HSE06 predicts that the (11-20) facet of rhombohedral ZnInAsTe (R3m, No. 160) (4.3 Å film) has an electron affinity of 3.26 eV. r²SCAN+rVV10 predicts that the (110) facet of monoclinic Mn2Ta2O7 (C2/m, No. 12) (10.5 Å film) (remark: not the ground state) has an electron affinity of 3.32 eV. PBEsol gives the (11-20) surface of Cd4HgS4Se (R3m) (8.3 Å film) an electron affinity of 4.47 eV. LDA gives a sheet of TiCl2 (Fmm2) (1 layer) an electron affinity of 3.50 eV. PBEsol predicts that the (100) facet of tetragonal Zn2SnSiAs4 (I-42m, No. 121) (8.5 Å film) has an electron affinity of 4.79 eV. r²SCAN+rVV10 gives the Bi_Te defect in a sheet of WSTe (1 in 12) (remark: doubtful) an electron affinity of 4.71 eV. r2SCAN predicts that the (100) surface of Cs2Te3 (Immm) (8.8 Å film) has an electron affinity of 2.70 eV. PBEsol predicts that the (010) surface of K2PdS2 (Cmc21) (5.7 Å film) has an electron affinity of 1.83 eV. N12-SX predicts that the (010) facet of monoclinic Cs2SnZn2Te4 (C2/m, No. 12) (4.5 Å film) has an electron affinity of 2.37 eV. MS0 predicts that the (010) facet of monoclinic MgZn2Se2Te (Cm, No. 8) (6.2 Å film) has an electron affinity of 3.22 eV. r2SCAN predicts that a (11-20) film of KZnP (about 10 Å thick (on the ordered crystal's own axes), with Na for the outermost K) has an electron affinity of 2.33 eV. r²SCAN+D3(BJ) gives the (001) facet of monoclinic LiVSi2O6 (C2/c, No. 15) (9.9 Å film) an electron affinity of 5.11 eV. rev-vdW-DF2 predicts that a sheet of In2S3 (Pbam) (2 layers) has an electron affinity of 4.89 eV. r2SCAN gives the (11-20) facet of trigonal HgZn3S4 (P3m1, No. 156) (9.6 Å film) an electron affinity of 4.05 eV. HSE06 predicts that the (100) facet of orthorhombic In2PAs (Pca21, No. 29) (10.9 Å film) has an electron affinity of 4.21 eV. r2SCAN predicts that the (11-20) facet of trigonal NaPdO6I (P312, No. 149) (10.3 Å film) has an electron affinity of 6.36 eV.